Simulation summary

rVV10 run on In3Se4 [R-3m, no. 166], calcium-on-indium substitution (3-fold site), substitution level 1/12 (remark: doubtful) finished: D(E) averaged from about 0.4 eV below to about 0.4 eV above E_F = 0.205 states/eV per atom
HISS run on NbW2Ge2Si4 [Fmm2, no. 42], hafnium-on-niobium substitution, substitution level 1/4 finished: D(E) averaged from about 0.4 eV below to about 0.4 eV above E_F = 0.162 states/eV per atom
r2SCAN+SOC run on MgSc2Ge2 [P4/mbm, no. 127], neutral magnesium vacancy, simulation box of 30 atoms finished: D(E) averaged from about 0.4 eV below to about 0.4 eV above E_F = 0.406 states/eV per atom
r²SCAN run on CuGePSe [R3m, no. 160], neutral selenium antisite on the copper site, simulation box of 28 atoms finished: D(E) averaged from about 0.4 eV below to about 0.4 eV above E_F = 0.292 states/eV per atom
GGA-PBEsol run on Nb3GaC [Cmcm], Ti substituting for Nb (14-fold site), 1 in 18 finished: D(E) averaged from about 0.4 eV below to about 0.4 eV above E_F = 0.463 states/eV per atom
GGA-PBEsol run on Ti3Ag3Au [Cmcm, no. 63] finished: D(E) averaged from about 0.4 eV below to about 0.4 eV above E_F = 0.667 states/eV per atom, spin polarization near E_F = 8.03 %, largest single-site spin moment (m_max) = 0.310 Bohr magnetons, enthalpy of mixing ΔH_mix from the I4/mmm end members Ti3Au4 and Ti3Ag4 = -9.204 meV/atom
vdW-DF3-opt1 run on Zr6InAl [Pm-3, no. 200], germanium-on-aluminum substitution, substitution level 1/4 finished: D(E) averaged from about 0.4 eV below to about 0.4 eV above E_F = 1.125 states/eV per atom
GGA-PBEsol run on Sc3Pd4Ag [R-3m, no. 166] finished: D(E) averaged from about 0.4 eV below to about 0.4 eV above E_F = 0.597 states/eV per atom